DFT results

Ti2CGe MAX phase, neutral C interstitial, 32-site supercell, all Δμ = 0 relative to the elemental phases
functional: GGA-PBEsol
remark: doubtful
formation energy E_f: 2.76 eV

ScTe3, neutral Te monovacancy (6-fold site) in a sheet, supercell size: 32 atoms, chemical potential limit: Sc-rich
functional: mBEEF
remark: doubtful: it includes the strain energy of another functional's geometry
formation energy E_f: -0.70 eV

Ni4PtCo2Fe in P4mm, neutral Pt-on-Co antisite, 32-site supercell, all Δμ = 0 relative to the elemental phases
functional: optPBE-vdW
remark: doubtful: it includes the strain energy of another functional's geometry
formation energy E_f: 0.13 eV

cubic double perovskite UZnBa2O6, neutral Zn-on-Ba antisite, 30-site supercell, all Δμ = 0 relative to the elemental phases
functional: r²SCAN+D3(BJ)-ATM
formation energy E_f: 5.26 eV

CuRu3Y2 in R-3m, neutral Y-on-Cu antisite, 24-site supercell, all Δμ = 0 relative to the elemental phases
functional: PET-OMat-S (machine-learned potential)
formation energy E_f: 1.77 eV

W3TaS5Se3 in Pm, neutral W monovacancy (next to 2 S and 4 Se), 24-site supercell, all Δμ = 0 relative to the elemental phases
functional: r²SCAN+D3(BJ)-ATM
remark: doubtful: it includes the strain energy of another functional's geometry
formation energy E_f: 4.08 eV

In9Sc2Ca in P4/mmm, neutral Ca interstitial, 24-site supercell, all Δμ = 0 relative to the elemental phases
functional: GGA-PBEsol
formation energy E_f: 2.22 eV

ZrAuGaSn in Pmmm, neutral Au-on-Zr antisite, 32-atom cell, from the pure elements
functional: HSE
remark: doubtful: it includes the strain energy of another functional's geometry
formation energy E_f: 2.69 eV

Al3NiCoIrZr3 in P3, neutral Ir-on-Zr antisite, 27-site supercell, all Δμ = 0 relative to the elemental phases
functional: GGA-PBEsol
formation energy E_f: 1.46 eV

ordered Hf1.5Zr0.5N in C2/m, neutral Zr monovacancy, 36-site supercell, all Δμ = 0 relative to the elemental phases
functional: r²SCAN
formation energy E_f: 3.91 eV

rhombohedral TaBiBa2O6, neutral Bi-on-Ta antisite, 40-site supercell, all Δμ = 0 relative to the elemental phases
functional: HSE
remark: doubtful: it includes the strain energy of another functional's geometry
formation energy E_f: 7.86 eV

double perovskite IrCeSr2O6, neutral Ce monovacancy, 40-site supercell, all Δμ = 0 relative to the elemental phases
functional: r²SCAN
remark: doubtful: it includes the strain energy of another functional's geometry
formation energy E_f: 8.64 eV

PtZrSe2Te2 in P3m1, neutral Zr monovacancy (next to 3 Se and 3 Te), 36-site supercell, all Δμ = 0 relative to the elemental phases
functional: rVV10
formation energy E_f: 4.36 eV

dilanthanum trisulfide in C2/m, neutral S monovacancy (site 2 of 2), supercell size: 30 atoms, chemical potential limit: La-rich
functional: GGA-PBEsol
formation energy E_f: 0.89 eV

YIrPtSi2 in P4/nmm, neutral Si vacancy (5-fold site), 40-atom cell, from the pure elements
functional: HSE
remark: doubtful: it includes the strain energy of another functional's geometry
formation energy E_f: 4.27 eV

ordered Zr1.5Ti1.5Au in Pmm2, neutral Zr-on-Au antisite (site 1 of 2), 32-site supercell, all Δμ = 0 relative to the elemental phases
functional: MACE-MPA-0 (machine-learned potential)
formation energy E_f: 1.81 eV

Ti5Ge2Si in Fmmm, neutral Ge monovacancy, 32-site supercell, all Δμ = 0 relative to the elemental phases
functional: r²SCAN
formation energy E_f: 2.89 eV

Pt7CaBa2B2 in C2/m, neutral Pt interstitial, 36-site supercell, all Δμ = 0 relative to the elemental phases
functional: PET-MAD-S 1.6 (machine-learned potential)
formation energy E_f: 3.49 eV

ordered Ni7Ga0.5Al0.5 in P4/mmm, neutral Al-on-Ni antisite (site 3 of 5), 32-site supercell, all Δμ = 0 relative to the elemental phases
functional: r²SCAN
formation energy E_f: -0.57 eV

AlV7 in Cmmm, neutral Al monovacancy, supercell size: 32 atoms, chemical potential limit: Al-rich
functional: r²SCAN
formation energy E_f: 3.42 eV

Ni2Ir7Y3 in C2/m, neutral Y monovacancy (20-fold site), 36-site supercell, all Δμ = 0 relative to the elemental phases
functional: r²SCAN+SOC
remark: doubtful: it includes the strain energy of another functional's geometry
formation energy E_f: 5.58 eV

CuFe2Sc5 in Fmmm, neutral Sc-on-Cu antisite, 32-site supercell, all Δμ = 0 relative to the elemental phases
functional: vdW-DF-C09
remark: doubtful: it includes the strain energy of another functional's geometry
formation energy E_f: 1.91 eV

BeRbF3 in P212121, neutral F monovacancy (site 1 of 3), 40-site supercell, all Δμ = 0 relative to the elemental phases
functional: SevenNet-l3i5 (machine-learned potential)
formation energy E_f: 4.76 eV

MgIn2Se4 in Fd-3m, neutral Se interstitial, 28-atom cell, from the pure elements
functional: MACE-MPA-0 (machine-learned potential)
formation energy E_f: 1.14 eV